Formula, Symmetry, Method, Modulus of rigidity (G) [GPa], E-modulus [GPa]
cubic TiAl₇, "Fm3̄m, no. 225", r²SCAN, 32, 87
Ti4Au4C3, P-3m1, r²SCAN, 75, 196